First-principles data

According to r2SCAN, beta-Ti$_3$Au (no spin) has a D$_{calc}$ of 8.61 g cm⁻³, a cohesive energy of 4.75 eV per atom and a total density of states (TDOS) at E$_F$ of 0.859 per eV per atom.
According to r²SCAN+rVV10, triclinic CNS$_2$F$_5$ (space group P-1) has a D$_{calc}$ of 2.37 g cm⁻³, an energy above the lowest-energy combination of other phases of 324 meV per atom and a cohesive energy of 3.63 eV per atom.
At the r²SCAN+rVV10 level, monoclinic Sr$_2$(O$_2$)F$_2$ (space group C2/m) shows a D$_{calc}$ of 4.44 g cm⁻³, an energy above the lowest-energy combination of other phases of 24 meV per atom and a cohesive energy of 5.09 eV per atom.
At the r²SCAN+rVV10 level, rhombohedral PN$_5$S$_3$F$_2$ (space group R3m) shows a D$_{calc}$ of 2.29 g cm⁻³, an energy above the lowest-energy combination of other phases of 510 meV per atom and a cohesive energy of 3.72 eV per atom.
According to r2SCAN, orthorhombic K$_2$PdAs$_2$ (space group Cmcm) has a D$_{calc}$ of 3.94 g cm⁻³, an energy above the lowest-energy combination of other phases of -75 meV per atom and a cohesive energy of 2.94 eV per atom.
According to r2SCAN, tetragonal SrIr$_2$GaSi (space group P4/nmm) has a D$_{calc}$ of 10.48 g cm⁻³, an energy above the lowest-energy combination of other phases of 4 meV per atom, a cohesive energy of 5.54 eV per atom and a total density of states (TDOS) at E$_F$ of 0.34 per eV per atom.
According to r2SCAN, scheelite-type BaMoO$_4$ (space group I4$_1$/a) has a D$_{calc}$ of 4.91 g cm⁻³, an energy above the lowest-energy combination of other phases of -116 meV per atom and a cohesive energy of 5.93 eV per atom. As measured, it has a density of 4.87 g/cm³ (scheelite, X-ray density, X-ray diffraction).
At the r2SCAN level, Mg2SnGeN4 (space group I-42m) shows a D$_{calc}$ of 4.83 g cm⁻³, an energy above the lowest-energy combination of other phases of 54 meV per atom and a cohesive energy of 4.28 eV per atom.
At the r2SCAN level, BaNi2Sb4 (space group Fddd) shows a D$_{calc}$ of 6.41 g cm⁻³, an energy above the lowest-energy combination of other phases of 155 meV per atom, a cohesive energy of 3.45 eV per atom and a total density of states (TDOS) at E$_F$ of 0.50 per eV per atom.
At the r2SCAN level, rhombohedral MnGa (space group R-3m) shows a D$_{calc}$ of 7.10 g cm⁻³, an energy above the lowest-energy combination of other phases of 67 meV per atom, a cohesive energy of 3.20 eV per atom and a total density of states (TDOS) at E$_F$ of 0.54 per eV per atom.
According to r2SCAN, cubic LiPdBe$_4$ (space group F-43m) has a D$_{calc}$ of 4.32 g cm⁻³, an energy above the lowest-energy combination of other phases of 5 meV per atom, a cohesive energy of 3.76 eV per atom and a total density of states (TDOS) at E$_F$ of 0.31 per eV per atom.
At the r²SCAN+rVV10 level, triclinic BaCa$_2$Si$_3$O$_9$ (space group P-1) shows a D$_{calc}$ of 3.76 g cm⁻³, an energy above the lowest-energy combination of other phases of -18 meV per atom and a cohesive energy of 6.44 eV per atom. In the lab, it shows a density of 3.67 g/cm³ (walstromite).
According to r2SCAN, Cu3Mn4ThO12 (space group Im-3) has a D$_{calc}$ of 7.02 g cm⁻³, an energy above the lowest-energy combination of other phases of 9 meV per atom, a cohesive energy of 5.23 eV per atom and a total density of states (TDOS) at E$_F$ of 0.21 per eV per atom.
At the r2SCAN level, paraelectric hexagonal YMnO3 (space group P63/mmc) shows a D$_{calc}$ of 5.13 g cm⁻³ and a cohesive energy of 6.19 eV per atom. Experimentally, YMnO3 (hexagonal, P63cm) has a density of 5.14 g/cm³ (single crystal).
At the r2SCAN level, B1 YAs shows a D$_{calc}$ of 5.51 g cm⁻³, a cohesive energy of 5.31 eV per atom and a total density of states (TDOS) at E$_F$ of 0.076 per eV per atom. When YAs (Fm-3m) is measured, the density is 5.59 g/cm³ (cubic) and the cohesive energy is 1043 kJ/mol (heats of formation).
According to r2SCAN, tetragonal Ta$_3$Ni$_4$ (space group I4/mmm) has a D$_{calc}$ of 13.49 g cm⁻³, an energy above the lowest-energy combination of other phases of 30 meV per atom, a cohesive energy of 6.34 eV per atom and a total density of states (TDOS) at E$_F$ of 0.47 per eV per atom.